Mg<sub>2</sub>Sn<sub>3</sub>O<sub>5</sub> in Imm2, no. 44; GGA-PBEsol; V/N: 16.2 Å³ per atom
BeY<sub>3</sub>PS<sub>4</sub> in P-43m, no. 215; PET-OMat-S (machine-learned potential); lowest zone-centre optic mode frequency (negative when imaginary): 64.79 cm⁻¹
Ga<sub>2</sub>Al<sub>2</sub>SbAs<sub>3</sub> in Fmm2, no. 42, under 3 GPa pressure; GGA-PBEsol; longest Al–neighbour distance in the first coordination sphere: 2.594 Å; volume change: -4.082 %
RhCo in P-6m2, no. 187, (0001) in-plane biaxial strain of +1%; LDA; calculated bandgap energy: 0.00 eV
VP<sub>2</sub>O<sub>7</sub> in P2<sub>1</sub>, no. 4; PBEsol+U; highest spin moment of any atom: 1.005 μ_B
AlB<sub>7</sub>Sb<sub>8</sub> in Pmm2, no. 25; r2SCAN+D3(BJ); ρ: 4.610 g cm⁻³; nearest-neighbor distance averaged over all atoms: 2.180 Å; a-axis length: 3.789 Å; cell length b: 15.41 Å; c: 6.642 Å; Sb-site bond distance averaged over the first neighbor shell: 2.184 Å
nickel monoboride in P6<sub>3</sub>/mmc, no. 194, (0001) in-plane biaxial strain of +3%; GGA-PBEsol; out-of-plane strain ε<sub>⊥</sub> for the (0001) orientation: -3.057 %
tetragonal CeCo2Ga2 in I4/mmm; GGA-PBE; DOS near E<sub>F</sub> (about ±0.2 eV): 1.494 states/eV per atom
α-caesium lead bromide, (001) in-plane biaxial strain of +0.75%; GGA-PBE; calculated minimum direct band gap: 1.750 eV
MnFeCo<sub>3</sub>Ni<sub>3</sub> in Pmm2, no. 25; GGA-PBEsol; V/N: 10.5 Å³ per atom
NaBiNH in R3m, no. 160; vdW-DF; V/N: 17.2 Å³ per atom
TiSiC<sub>2</sub> in P3m1, no. 156; MACE-MPA-0+D3(BJ) (machine-learned potential); V/N: 11.7 Å³ per atom